DFT results

Compound  Method  Valence offset (film less substrate) [eV]  Conduction offset (film less substrate) [eV]
BaZrO3(110) on a Mg3P2(110) substrate  r2SCAN+rVV10 with HSE06 band edges  -2.50  -0.06